Crystal & Symmetry & Theory & Remark & Excess enthalpy over a mechanical mixture of Fm$\bar{3}$m HfPd$_{2}$Sn and Fm$\bar{3}$m HfNi$_{2}$Sn [meV atom⁻¹] \\
\hline
Sn$_{4}$PdNi$_{7}$Hf$_{4}$ & P$\bar{4}$3m, #215 & rev-vdW-DF2 & doubtful: it includes the strain energy of another functional's geometry & 10.62 \\
Sn$_{4}$Pd$_{7}$NiHf$_{4}$ & P$\bar{4}$3m, #215 & rev-vdW-DF2 & doubtful: it includes the strain energy of another functional's geometry & 8.704 \\